Simulation summary

Within PBE+D3(BJ), a neutral H interstitial (H_i) in TiS2 (P-3m1) (27-atom host supercell) is found to have a displacement d_max of the most displaced host atom of 0.116 Å. The (1 1 0) face of SrZn2Ag (P4/mmm) (thickness t = 4.9 Å) was studied in RPBE, where its workfunction equals 2.91 eV. A neutral Se-site vacancy (VSe) (site 3 of 5) in Cd3Hg3Se5Te (P3m1) (36-atom host supercell) was studied in DFT (PBEsol) (remark: doubtful), where its net magnetic moment of the simulation cell (spin only) equals 0.127 Bohr magnetons and its largest atomic spin magnetic moment equals 0.022 Bohr magnetons. Measurements on HfSiO4 (amorphous) find a band gap of 6.0 eV. Within HSE06@PBE, HfSiO4 (P2_1/c) is found to have a calculated E_g of 4.94 eV.